- wurtzite Al0.75Sc0.25N with Zn on 2.08% of the cation sites and Hf on 2.08% of the cation sites, stress-free, one quasi-random Al34Sc12HfZnN48 cell: r²SCAN+rVV10 mean Born effective charge of Hf, ⊥ c 3.71 e, mean Z*_33 of Hf (3 ∥ c) 4.25 e, mean Born effective charge of N, ⊥ c -2.72 e, mean Z*_33 of N (3 ∥ c) -2.88 e